Calculations on a free-standing 4 nm thick (111) film of Co (Fm-3m) (20 atomic layers, 300 K, current along [10-1], by projection on atomic spheres) with DFT (PBEsol) (remark: a lower magnetic state may have been missed) yield a percentage of ballistic conductance due to states more than 75% localized within 5 Å of the surface of 0.0 %.